Computed values

compound & space group & system & theory & remark & result \\
\hline
one Ca atom on free-standing monolayer 1H-WSe2 with a vacancy of one W and all its six Se neighbours & - & - & rev-vdW-DF2 on r2SCAN+rVV10 geometries & the same calculation in r2SCAN+rVV10 missed its lab check; the empty opening is metastable & E_bind at the most favourable binding site, free-atom reference, positive when bound 5.08 eV; energy of the transition state for crossing the sheet, with the free atom as zero -5.07 eV; energy at the most stable site relative to an adatom on the pristine sheet -4.43 eV; E_TS for penetration vs. adatom on the pristine sheet -4.42 eV \\
V2N & P-31m & vacancy-assisted K migration, on V's site, paired with a vacancy of V & optB86b-vdW on r2SCAN geometries & the same calculation in r2SCAN missed its lab check & extrinsic diffusion activation energy (fixed vacancy concentration) 1.72 eV \\
orthorhombic Hf0.5Zr0.5O2 capacitor with TiN(111) electrodes & - & O atom (bonded to 2 Ti at 2.14 to 2.33 Å and 3 Zr at 2.22 to 2.37 Å; 2.4 Å from the defect's centre; 1.5 Å outside the electrode's outer plane that the polarization points towards) at a Ti vacancy (in the electrode's outer plane that the polarization points towards) in a stack & r2SCAN ΔSCF & atoms' shifts narrowly missed their lab check; one small model of the interface; atoms move off their sites; the stack's own moments are left out; the oxide's binding energies are probably too high & O 1s XPS peak position in binding energy (E_F = 0, calibrated to one measured peak) 531.33 eV \\
polar Pca2₁ Hf0.5Zr0.5O2 containing Eu on 12.5% of cation sites together with compensating O-site vacancies on 3.12% of O sites & - & stress-free, one quasi-random Hf14Zr14Eu4O62 cell, uniform polarization reversal with oxygen crossing the cation planes, through Pbcm & HSE06 on r2SCAN+rVV10 geometries & not checked against measurements & energy barrier to polarisation reversal, ΔE_b 188.3 meV per formula unit \\
HfZrO4 & Pc & La on Hf's site next to Y on Zr's site, polar orthorhombic phase, Hf and Zr in alternate (001) planes, charge -1, spin 1/2, about C1 symmetry, nucleus: O with 1 Hf at 2.02 Å, 1 Zr at 2.15 Å, 1 O at 2.28 Å and 1 La at 2.53 Å, 2.28 Å from the atom with the most spin & HSE06 hybrid DFT & this charge is never the stable one; the defect's images may have set the spin's place & ¹⁷O A-tensor eigenvalue of smallest magnitude 16.7 MHz; ¹⁷O principal hyperfine coupling constant (middle by magnitude) 17.9 MHz; ¹⁷O principal hyperfine coupling constant (largest in magnitude) -178 MHz; core spin-polarisation contribution to A_iso(¹⁷O) 56.2 MHz \\
bixbyite In2O3 & - & Mo incorporated on the In sublattice, charge +2, spin 1/2, on the In site with 6 O at a mean 2.19 Å, about C2 symmetry, nucleus: In with 6 O at 2.17 to 2.22 Å, 5.12 Å from the atom with the most spin & HSE06 hybrid DFT & the isotropic part lacks core polarization & smallest-magnitude principal component of the indium-115 hyperfine interaction 7.18 MHz; ¹¹⁵In A-tensor principal component (middle in magnitude) 7.21 MHz; A(¹¹⁵In) principal value (largest in magnitude) 7.91 MHz \\
fluorine-terminated m-HfO2(001) with a bridging F density of 7.6 nm⁻² & - & surface Hf atom (bonded to 4 O and 2 F, and to F of the adsorbate; 1.0 Å below the adsorbate-free surface's top heavy atom) beside reacted ClF3 (split into ClF2 (on O) and F (on Hf)), coverage 0.95 per nm² & r2SCAN on r2SCAN+rVV10 geometries & one of several forms of this termination; the surface is metastable, as it has a lower form; other products may be lower & net Bader charge of the hafnium atom in the ground state 2.72 e; Hf Bader charge (core-hole state, incl. hole charge) 2.90 e \\
F2 adsorption on OH- and H-covered Ge(100)-2×1, one OH and one H per dimer, all OH on the same side of the row & - & coverage 0.78 per nm², reacted: split into 2 × F (on Ge), 1 F-F bond opened & r2SCAN+rVV10 & - & net Bader charge of the original adsorbate species -1.47 e; vacuum energy level shift on adsorption 0.22 eV \\
wurtzite Al0.67Sc0.33N(0001) capacitor with short-circuited Pt(111) electrodes & - & 8 cation planes thick, ordered alloy with zigzag chains of the rarer cation, fcc Pt strained to fit the film, abrupt single-domain model, polarized from bottom to top, with one added N atom in the layer of cation plane 7 from the bottom, one per 55 Å², neutral cell & RPBE on r2SCAN+rVV10 geometries & not checked against measurements & formation energy of the added N, relative to N2 at 0 K, uncorrected 3.34 eV \\
amorphous 3:1:1 indium-gallium-zinc oxide & - & Ga atom (bonded to 4 O at 1.82 to 1.87 Å), defect-free, quenched sample 6 & LAK on r2SCAN geometries & such values missed their lab check; a learned potential made the glass & ⁷¹Ga C_Q 16.0 MHz \\
GaN/Si3N4 heterostructure formed on the polar surfaces of GaN & - & N vacancy (charge +3; 4.0 Å into the amorphous Si3N4 from the interface at the N face (000-1) of GaN; nearest its centre are Si at 1.7 Å, N at 1.7 Å and N at 2.1 Å) in a stack & PBEsol on HSE06 geometries & atoms' shifts narrowly missed their lab check; one small model of the interface & defect-induced ΔE_B(N 1s) (initial state, one atom 3.1 Å from the defect center, higher of 2 distinct values there) 1.25 eV; initial-state contribution to the defect-induced Si 2p binding-energy shift ΔE_B of an individual atom 3.1 Å from the defect center (algebraically lower of 2 distinct shifts at that distance) 0.81 eV; defect-induced ΔE_B(Si 2p) (initial state, one atom 3.1 Å from the defect center, higher of 2 distinct values there) 1.27 eV; initial-state Si 2p XPS shift produced by the defect at a single atomic site 3.4 Å from its center 1.68 eV \\
gaseous Ru(SiHCl2)Cl3 & - & - & ωB97X-D3(BJ) & - & dipole moment 0.97 D \\
ZnSe (F-43m) with P on 1.56% of the Se sites (3.4×10²⁰ cm⁻³) & - & periodic array of neutral dopants, at the undoped r2SCAN lattice, no spin-orbit coupling & LAK on r2SCAN geometries & not checked against measurements & band velocity at the Fermi surface normalized to the undoped band's (corrected for the dopant array's band folding) 0.85; spectral weight of the band crossing E_F after unfolding 71 %; contribution of phosphorus orbitals to the band on the Fermi surface (FS) 10 %; projection of the pristine host band onto the atom the dopant replaces, at the Fermi surface 1.2 % \\
reaction SiH3SiH2* → SiH3* + SiH2* on Ru/Si-terminated CsCl-type RuSi(110) precovered with 8.2 Si per nm² & - & 0.97 nm² cell & optB88-vdW//rev-vdW-DF2 & the same calculation in rev-vdW-DF2 missed its lab check on clean surfaces' barriers; a pose with a barely broken bond is lower; an adsorbed state may be short-lived & transition-state energy relative to the separately adsorbed products 1.21 eV \\
(110) face of silicon with every top atom singly terminated by hydrogen and a subsequent HCl loading of 4.8 nm⁻² & - & recoil ejection of H from the surface, kick along the outward normal to the H atom, which has 1 H-Si bond to the surface and lies 0.81 Å below the highest atom, 1.25 nm² cell at 0 K & HSE06 on r2SCAN geometries & the same calculation in r2SCAN missed its lab check on differences between elements' cohesive energies & vertical dissociation energy for removing a neutral hydrogen atom at fixed geometry 3.78 eV \\
lateral Ag diffusion within the coincidence-lattice interface of Cu(111) on N-terminated TiN(111) & - & matched at 4:3 surface cells, rotated by 30°, TiN strained by -2.4% and -2.4% & RPBE & the same calculation in r2SCAN missed its lab check; an idealized interface & Q along [-101] (formation + migration) 0.64 eV; Q along [1-21] (formation + migration) 0.64 eV; change in diffusion activation energy from bulk to boundary (direction of lowest activation energy) -0.92 eV; Q_gb,min − Q_bulk + E_seg -0.99 eV \\